DFT results

## Pr2O2Se (No. 164)
r²SCAN results
elastic stiffness constant C11: 172 GPa
elastic stiffness constant C12: 76.3 GPa
elastic stiffness constant C13: 68.2 GPa
elastic stiffness constant C33: 174 GPa
elastic stiffness constant C44: 64.9 GPa
elastic stiffness constant C14: -3.5 GPa

## Ga2Zn2Mg (No. 139)
r²SCAN results
real relative permittivity (n² − k²) at 633 nm: -5.1
dielectric loss factor ε″ at 633 nm wavelength: 39

## AuHf4GeC2 (No. 187)
r²SCAN results
volume per atom: 16.1 Å³/atom

## Fe3Mn3Te2O16 (No. 1)
r²SCAN+U results
Mn 3d PDOS per atom integrated over occupied states: 4.8
centre of gravity of the occupied Mn 3d states with respect to the top of the valence band: -4.22 eV
Fe 3d PDOS per atom integrated over occupied states: 5.6
centre of gravity of the occupied Fe 3d states with respect to the top of the valence band: -6.16 eV
Te 5s PDOS per atom integrated over occupied states: 0.7
centre of gravity of the occupied Te 5s states with respect to the top of the valence band: -10.64 eV

## ZrMgY2 (No. 123)
r²SCAN results
volume scaling exponent of the magnetic moment: 3.33
B: 46.6 GPa

## Sc4MgCo3 (P4/mmm)
r²SCAN results
CIELAB lightness L*: 74
a* coordinate in CIELAB color space: -1
CIELAB b*: -3
chroma in the CIE L*a*b* colour space: 3

## IrCa2Ge2 (No. 12)
r²SCAN results
N(E_F): 0.35 per eV per atom

## Na5Pr4Si4O16F (I-4)
r²SCAN results
ratio of bulk modulus to shear modulus: 2.47
longitudinal elastic wave velocity (v_l): 5.76 km/s
transverse acoustic velocity: 2.96 km/s
mean sound speed: 3.31 km/s
T_Debye: 417 K
κ_min: 1.2 W/mK

## GaCuPtIr (No. 216)
r²SCAN results
bare Drude plasma energy: 5.75 eV
lowest plasmon excitation energy: 20.58 eV
localised surface plasmon Q factor (−ε_1/ε_2) for 633 nm light: 0.11
solar absorptance α_s (opaque): 41 %
visible light transmission (VLT) through a 10 nm film: 25 %
mean imaginary part of the interband dielectric function from 800 to 2500 nm: 23

## Pt7Mn (No. 225)
r²SCAN results
bulk modulus B: 249 GPa

## NiCoW2P4 (No. 164)
r²SCAN results
elastic stiffness constant C11: 361 GPa
elastic stiffness constant C12: 138 GPa
elastic stiffness constant C13: 138 GPa
elastic stiffness constant C33: 410 GPa
elastic stiffness constant C44: 163 GPa
elastic stiffness constant C14: -1.4 GPa

## ZnNi2Ti2 (No. 71)
r²SCAN results
heat of formation: -0.33 eV per atom